Calculated properties

crystal & space group & case & functional & remark & result & expt. \\
\hline
cubic Rb2Se (110) & - & film 23.0 angstroms in thickness & PBE+D3 & doubtful: it includes the strain energy of another functional's geometry & specific surface energy 0.31 J m⁻² & - \\
rock-salt CsBr & Fm-3m & (001) surface, 14.4 Å film & HSE06 hybrid DFT & - & IP 6.40 eV & CsBr (Pm-3m): ionisation energy = 7.29 eV (photoelectric threshold) \\